First-principles data

Formula; Symmetry; Case; Theory; Remark; Result; measured
Hf2Si; I4/mcm; Sn substituting for Si, 1 in 8; r2SCAN+SOC; doubtful: it includes the strain energy of another functional's geometry; ΔE_sub 1.63 eV; -
hexagonal Sn3Ti5; P63/mcm; Zr_Ti (15-fold site), 1 of 20 replaced; vdW-DF3-opt1; -; mean density of states in a window of roughly ±0.4 eV centred on E_F 0.942 states/eV per atom; -
ilmenite CdSnO3; R-3; Ge substituting for O, 1 in 24; r2SCAN+D3(BJ); -; ΔE_sub 6.83 eV; -
beta-AuTi3; Pm-3n; Ag_Ti, 1 of 24 replaced; r2SCAN; -; mean density of states in a window of roughly ±0.4 eV centred on E_F 0.998 states/eV per atom; -
orthorhombic BrCoSe; Pmmn; -; TASK; -; net magnetic moment μ 0.02 Bohr magnetons per atom; -
rhombohedral Cl6LiTiTl2(10-10) surface; R-3; 6.0 Å thin film; PBEsol; -; E_surf 0.23 J/m^2; -
hexagonal Hf2Zr7; P-62m; Nb_Hf, 1 of 6 replaced; r2SCAN+SOC; -; ΔE_sub 0.40 eV; -
rhombohedral Al4CoIr2; R-3m; -; r2SCAN; -; "cell length a 4.161 Å; unit-cell parameter c 19.98 Å; theoretical density 9.168 g/cm^3; mean NN distance 2.503 Å; minimum atomic pair distance r_min 2.480 Å"; -
MgHfFe4; F-43m; -; optB86b-vdW; -; "mean density of states in a window of roughly ±0.4 eV centred on E_F 0.876 states/eV per atom; spin polarisation in the vicinity of the Fermi level 0.85 %; largest local spin magnetic moment μ_spin 1.552 μB"; -
BaSrPtZn; R3m; Mg substituting for Sr, 1 in 7; r2SCAN; -; mean density of states in a window of roughly ±0.4 eV centred on E_F 0.677 states/eV per atom; -
rhombohedral Bi2PSn4(10-11) surface; R-3m; 3.7 Å thin film; vdW-DF-cx; -; work function φ 4.04 eV; -
orthorhombic Cd2HgS2Te(100) surface; Imm2; 12.9 Å thin film; HISS; -; electron affinity χ 4.09 eV; -
orthorhombic HfN2Zr; Pmmn; -; PET-OMat-S (machine-learned potential); without LO-TO splitting; highest-frequency Γ mode without LO–TO splitting 501 cm^-1; -
hexagonal BaGaZn(11-20) surface; P63/mmc; 8.7 Å thin film; PET-OMat-S (machine-learned potential); -; E_surf 0.56 J/m^2; -
CaMn2Bi2; P21/m; -; PBEsol+SOC; not the ground state; net magnetic moment μ 1.35 Bohr magnetons per atom; -
orthorhombic Bi2S3Sb2Se3; Pmc21; -; r2SCAN+D3(BJ); -; computed bandgap energy 1.24 eV; -
tetragonal CuLiO4Sr2; P4/mmm; Cu_Li^{0}, 32-atom host supercell; PBEsol+U; -; computed gap between the highest occupied and lowest unoccupied levels 0.000 eV; -
rhombohedral CaCl6Na2Pb; R3; Br_Cl (site 2 of 2), 1 of 18 replaced; PBEsol; -; ΔE_sub 0.35 eV; -
ScCo4Al; F-43m; -; PBEsol+DMFT; -; "largest lasting magnetic moment of any d shell in the paramagnetic regime 0.395 μB; largest instantaneous d-shell magnetic moment 1.475 μB"; -
orthorhombic SnTe4Zr; Imma; -; MACE-MPA-0 (machine-learned potential); without LO-TO splitting; highest-frequency Γ mode without LO–TO splitting 157 cm^-1; -
cubic AuCu; Pm-3m; -; rev-vdW-DF2; doubtful: it includes the strain energy of another functional's geometry; heat of formation -0.05 eV atom⁻¹; AuCu (AuCu I, P4/mmm): formation enthalpy = -17.9 kJ/mol (298 K)
Ti2NbPt3; Imma; -; GAM; -; computed bandgap energy 0.00 eV; -
triclinic O2Si; P1; V_O^{0} (site 7 of 8), 24-atom supercell, Si-rich conditions; TM; doubtful: it includes the strain energy of another functional's geometry; energy of formation 1.44 eV; -
orthorhombic AgCuMn4Pt2; C222; -; SevenNet-l3i5 (machine-learned potential); not the ground state; cell volume per atom 14.3 A^3/atom; -
hexagonal diamond (C); -; -; GFN1-xTB (tight binding); -; conduction-band effective mass 0.51 m_0; C (diamond, Fd-3m): electron mass = 0.386 m_e (single crystal, conductivity, time-resolved cyclotron resonance)
ZnO; I4/m; (110) surface, 11.6 Å film; r2SCAN; -; E_vac − E_VBM 6.03 eV; ZnO (P63mc): ionisation energy = 7.4 eV
monoclinic ClHfS2Tl; P21/m; -; LDA; doubtful; conduction-band effective mass 0.83 m_0; -
tetragonal SZr; P4/nmm; -; HISS; -; mean density of states in a window of roughly ±0.4 eV centred on E_F 0.463 states/eV per atom; -
monoclinic PtSeTe; C2/m; -; LDA; -; mean density of states in a window of roughly ±0.4 eV centred on E_F 0.356 states/eV per atom; -
rhombohedral Ag4Al3(11-20) surface; R3m; 7.3 Å thin film; r2SCAN; doubtful; mean density of states in a window of roughly ±0.2 eV centred on E_F 0.349 states/eV per atom; -
Ni2InSn; Pmm2; neutral In vacancy (next to 2 In, 6 Ni and 1 Sn), 24-atom cell; MS1; -; mean density of states in a window of roughly ±0.4 eV centred on E_F 0.523 states/eV per atom; -
tetragonal Sn2Ta; I4/mcm; -; r2SCAN; -; mean density of states in a window of roughly ±0.2 eV centred on E_F 0.535 states/eV per atom; -